DFT results

compound  symmetry  case  functional  remark  result
In₂CdTe₂  P2₁/m, no. 11  -  LDA  -  density of states N(E) averaged over approximately EF ± 0.2 eV 0.361 states/eV per atom
Mo₃Ru₃AgAl  Pmm2, no. 25  -  HSE  -  density of states N(E) averaged over approximately EF ± 0.2 eV 0.648 states/eV per atom
CaLaPd₂As₂  P-3m1, no. 164  -  HSE  -  density of states N(E) averaged over approximately EF ± 0.2 eV 0.194 states/eV per atom
Hf₄BP₃  Pm-3m, no. 221  -  r²SCAN  -  density of states N(E) averaged over approximately EF ± 0.2 eV 0.309 states/eV per atom; G_VRH 98.75 GPa; aggregate Young's modulus Y (VRH) 246.1 GPa; elastic constant C11 382.5 GPa; elastic constant C12 51.04 GPa; elastic constant C44 68.87 GPa
Ge7C  Pmm2  +2% biaxial strain in the (010) plane  optB88-vdW  -  density of states N(E) averaged over approximately EF ± 0.2 eV 0.075 states/eV per atom
Al₅N₃PAs  Imm2, no. 44  -  WC  -  density of states N(E) averaged over approximately EF ± 0.2 eV 0.046 states/eV per atom
ScAs  P6₃/mmc, no. 194  -  r²SCAN  -  density of states N(E) averaged over approximately EF ± 0.2 eV 0.138 states/eV per atom; G_VRH 61.38 GPa; aggregate Young's modulus Y (VRH) 150.2 GPa; elastic constant C11 153.6 GPa; elastic constant C12 53.68 GPa; elastic constant C13 50.45 GPa
SmZn₂Ge₂  I4/mmm, no. 139  in the unit cell of SmAg₂Ge₂  PBEsol+SOC  -  density of states N(E) averaged over approximately EF ± 0.2 eV 1.981 states/eV per atom; largest on-site spin moment 5.473 Bohr magnetons; maximum absolute site-resolved orbital moment m_orb 1.713 Bohr magnetons
Sc2Ru3Co  R-3m  +2% uniaxial strain along [0001]  HSE  -  density of states N(E) averaged over approximately EF ± 0.2 eV 0.422 states/eV per atom; spin polarisation in the vicinity of the Fermi level -22.16 %; largest on-site spin moment 1.858 Bohr magnetons
A15 Mo₃Pt  Pm-3n, no. 223  -  AM05  -  density of states N(E) averaged over approximately EF ± 0.2 eV 1.058 states/eV per atom
gamma-TiAl  -  +1% [001] uniaxial strain  r²SCAN  -  density of states N(E) averaged over approximately EF ± 0.2 eV 0.792 states/eV per atom; mean Fermi velocity ⟨vF⟩ 4.103 10⁵ m/s; strain energy Es 0.777 meV/atom; uniaxial stress (+ tensile, − compressive) 1.407 GPa
Sc₅Ag₄Cd  P4/mmm, no. 123  in the unit cell of Sc₅Ag₄In  GGA-PBEsol  -  density of states N(E) averaged over approximately EF ± 0.2 eV 0.901 states/eV per atom
Ba2LaSbO6  P4/mmm  on the lattice of Ba2TlSbO6  r²SCAN  -  density of states N(E) averaged over approximately EF ± 0.2 eV 0.162 states/eV per atom
LaPd₂Sb  Fm-3m, no. 225  -  HSE  -  density of states N(E) averaged over approximately EF ± 0.2 eV 0.203 states/eV per atom; mean Fermi velocity ⟨vF⟩ 5.651 10⁵ m/s
Pd₇Cu  Fmmm, no. 69  -  HSE  -  density of states N(E) averaged over approximately EF ± 0.2 eV 1.113 states/eV per atom
Ru₂CoAgAl₆  Amm2, no. 38  pressure: 5 GPa  AM05  -  density of states N(E) averaged over approximately EF ± 0.2 eV 0.361 states/eV per atom
Ru7Co  Fm-3m  +1.6% biaxial strain in the (001) plane  GGA-PBEsol  -  density of states N(E) averaged over approximately EF ± 0.2 eV 1.086 states/eV per atom; strain energy Es 11.27 meV/atom; half-trace of the in-plane stress tensor (compression negative) 8.309 GPa
TiWCoCu  Pm, no. 6  -  EV93  -  density of states N(E) averaged over approximately EF ± 0.2 eV 0.596 states/eV per atom; spin polarisation in the vicinity of the Fermi level 11.96 %; largest on-site spin moment 0.858 Bohr magnetons
TiMnGaC  P-6m2, no. 187  -  TM  -  density of states N(E) averaged over approximately EF ± 0.2 eV 0.574 states/eV per atom; spin polarisation in the vicinity of the Fermi level -21.27 %; largest on-site spin moment 1.525 Bohr magnetons
Ni3Si  Pm-3m  +1.2% shear strain between [110] and [001]  r²SCAN  -  density of states N(E) averaged over approximately EF ± 0.2 eV 0.548 states/eV per atom; mean Fermi velocity ⟨vF⟩ 1.571 10⁵ m/s; strain energy Es 0.704 meV/atom; shear stress component 1.799 GPa
Pd₂Se₃  R-3m, no. 166  pressure: 1 GPa  r2SCAN+rVV10  -  density of states N(E) averaged over approximately EF ± 0.2 eV 0.516 states/eV per atom
ErZrCo₂  Fm-3m, no. 225  under biaxial strain of -3% in the (110) plane  HISS  -  density of states N(E) averaged over approximately EF ± 0.2 eV 0.330 states/eV per atom; spin polarisation in the vicinity of the Fermi level 40.55 %; largest on-site spin moment 2.750 Bohr magnetons
InBi  P4/nmm, no. 129  -1% [110] uniaxial strain  r2SCAN+rVV10  doubtful: the k-mesh, or the interpolation on it, may be too coarse  density of states N(E) averaged over approximately EF ± 0.2 eV 0.230 states/eV per atom; mean Fermi velocity ⟨vF⟩ 6.128 10⁵ m/s
Ag5Cu3  Amm2  +1.6% uniaxial strain along [010]  GGA-PBEsol  -  density of states N(E) averaged over approximately EF ± 0.2 eV 0.261 states/eV per atom; uniaxial stress (+ tensile, − compressive) 1.282 GPa